DFT results

crystal & symmetry & case & functional & remark & result & experiment \\
\hline
Al$_{2}$SiSe & I-42d & - & HSE06 & - & elastic constant C44 44.91 GPa; Poisson's ratio (Hill average) 0.269; longitudinal speed of sound in a polycrystal 6.293 km/s; transverse speed of sound in a polycrystal 3.539 km/s; elastic Debye temperature 410.1 K & - \\
Sr$_{3}$In$_{7}$Ga$_{4}$ & P-1 & Cd substitutional on In ($\mathrm{Cd_{In}}$) (5-fold site), 1 of 14 replaced & r²SCAN & - & lattice constant a 4.627 Å; lattice constant b 9.058 Å; lattice constant c 9.465 Å; mean distance from the doped site to its 5 nearest neighbours 2.825 Å; change in volume per atom -0.602 % & - \\
Ga$_{4}$Al$_{2}$PSb$_{5}$ & R3 & - & r²SCAN & - & formation energy -0.2 eV per atom & - \\
β-Ti$_{3}$Au & Pm-3n & Co substitutional on Au ($\mathrm{Co_{Au}}$), with 25% cobalt & HSE06 & - & density of states within about 0.4 eV of the Fermi level 0.756 states/eV per atom & - \\
ordered Ta$_{0.75}$Nb$_{0.25}$W & Pmmm & neutral Nb-on-Ta antisite ($\mathrm{Nb_{Ta}}$) (site 1 of 2), 32-atom supercell, referenced to the pure elements & PBEsol & - & formation energy 0.1 eV & - \\
Ge$_{10}$Si$_{5}$C & Pm & Al substitutional on Ge ($\mathrm{Al_{Ge}}$) (site 3 of 10), 1 of 20 replaced & PBEsol & - & density of states within about 0.4 eV of the Fermi level 0.132 states/eV per atom & - \\
Ta$_{4}$CrFe$_{3}$ & P4/mmm & neutral Fe monovacancy ($\mathrm{V_{Fe}}$) (site 1 of 2), supercell size: 32 atoms & r²SCAN & - & density of states within about 0.4 eV of the Fermi level 0.747 states/eV per atom; spin polarisation near the Fermi level 22.79 %; net spin moment of the cell 10.64 μB; largest spin moment on one atom 1.687 μB & - \\
Sb8Te3 & R-3m & - & HSE06+D3(BJ) & - & density of states within about 0.4 eV of the Fermi level 0.151 states/eV per atom & - \\
rhombohedral AlF$_{3}$ & - & O substitutional on F ($\mathrm{O_{F}}$), 1 of 24 replaced & r²SCAN & - & net spin moment of the cell 1 μB; largest spin moment on one atom 0.744 μB & - \\
NbPd$_{2}$Al$_{3}$ & P4/mmm & Mn substitutional on Nb ($\mathrm{Mn_{Nb}}$), 1 of 4 replaced & MS-B86bl & doubtful: it includes the strain energy of another functional's geometry & substitution energy 0.4 eV & - \\
Y2Pt3Cu & P63/mmc & Zr substituting for Y, 1 in 12 & PET-OMat-S (machine-learned potential) & - & substitution energy 0.8 eV & - \\
SrTa$_{3}$O$_{6}$ & R3m & neutral Sr monovacancy ($\mathrm{V_{Sr}}$), supercell size: 50 atoms & r²SCAN & - & mean outward shift of the defect site's first shell of neighbours -0.297 Å; largest shift of a host atom 1.060 Å & - \\
Sc$_{4}$RhPd$_{3}$(110) surface & P4/mmm & 9.1 Å thick layer & PBEsol & - & work function 3.7 eV & - \\
AgCuAl$_{6}$ & Fm-3m & neutral interstitial O atom ($\mathrm{O_{i}}$), supercell size: 32 atoms & TM & - & density of states within about 0.4 eV of the Fermi level 0.358 states/eV per atom & - \\
Pd$_{13}$Ni$_{2}$ & P-1 & - & MACE-MPA-0 (machine-learned potential) & - & bulk modulus 150 GPa & - \\
ZrTi2V2N5 & I4/mmm & (001) surface, 10.6 Å film & optB88-vdW & - & density of states within about 0.2 eV of the Fermi level 0.682 states/eV per atom & - \\
ordered Ga$_{0.5}$Al$_{0.5}$Te$_{0.5}$Se$_{0.5}$ & P3m1 & - & HSE06+D3(BJ) & - & calculated widest gap near the Fermi level 1.151 eV; calculated gap between filled and empty levels 1.151 eV & - \\
Hf$_{2}$CSn & R3m & - & r²SCAN & - & lattice constant a 3.317 Å; lattice constant c 21.85 Å; density 11.67 g/cm³; mean distance to the nearest neighbour 2.472 Å; shortest distance between two atoms 2.266 Å & Hf2CSn (P63/mmc): density = 11.8 g/cm³ (theoretical density from lattice parameters) \\
Zr$_{2}$WGe$_{2}$ & P4/mbm & - & PET-OMAD-S (machine-learned potential) & - & lowest optical phonon at the zone centre (negative if imaginary) 90.94 cm⁻¹ & - \\
ordered Mg$_{0.25}$Cd$_{0.25}$Zn$_{0.5}$O & P2/m & neutral Mg monovacancy ($\mathrm{V_{Mg}}$), 32-atom supercell, referenced to the pure elements & HSE06 & doubtful: it includes the strain energy of another functional's geometry & formation energy 8.0 eV & - \\
IrCu(101) surface & P4/nmm & 10.1 Å thick layer & r²SCAN & - & surface energy 2.4 J/m² & - \\
Ta$_{2}$V$_{4}$RhNi & Pm & - & AM05 & doubtful: it includes the strain energy of another functional's geometry & formation energy -0.2 eV per atom & - \\
211 MAX phase V$_{2}$AlC & - & Br substitutional on C ($\mathrm{Br_{C}}$), 1 of 8 replaced & LDA & - & density of states within about 0.4 eV of the Fermi level 0.647 states/eV per atom & - \\
HfSnTe4 & P3m1 & Bi on the Te site (site 3 of 4), 1/16 substitution & PET-OMat-S (machine-learned potential) & doubtful: it includes the strain energy of another functional's geometry & substitution energy 1.7 eV & - \\
ScAlO3 perovskite & Pnma & Ca substituting for Sc, 1 in 8 & PBEsol & - & substitution energy 3.9 eV & - \\
Fe$_{3}$Ni$_{4}$Al & C2/m & Ge substitutional on Al ($\mathrm{Ge_{Al}}$), 1 of 4 replaced & r²SCAN & - & density of states within about 0.4 eV of the Fermi level 0.604 states/eV per atom; spin polarisation near the Fermi level -48.28 %; net spin moment of the cell 44.19 μB; largest spin moment on one atom 3.036 μB & - \\
SrIrBN & P4/nmm & C substitutional on N ($\mathrm{C_{N}}$), 1 of 8 replaced & HSE06 & - & substitution energy 3.7 eV & - \\
ZrNbRu2 & Fm-3m & - & PET-OMAD-S (machine-learned potential) & - & formation energy -0.4 eV per atom & - \\
FeIr2Rh & Pmm2 & - & PBEsol & not the ground state & lattice constant a 2.675 Å; lattice constant b 3.737 Å; lattice constant c 5.301 Å; density 17.02 g/cm³; mean distance to the nearest neighbour 2.618 Å; shortest distance between two atoms 2.597 Å & - \\
ordered In$_{0.8}$Ga$_{0.2}$P$_{0.6}$Sb$_{0.4}$ & I-4m2 & neutral Sb-on-P antisite ($\mathrm{Sb_{P}}$) (next to 4 In), supercell size: 30 atoms & GW (G0W0@r²SCAN) & - & calculated widest gap near the Fermi level 0.695 eV; calculated gap between filled and empty levels 0.695 eV & - \\
ordered Ba$_{0.5}$Sr$_{0.5}$WO$_{4}$(100) surface & I-4m2 & 3.9 Å thick layer & vdW-DF3-opt1 & - & ionization energy 7.2 eV & - \\
ordered AlAs$_{0.4}$Sb$_{0.6}$ & R3m & - & SOGGA & - & hole mass (harmonic mean over directions) 0.212 m_e & - \\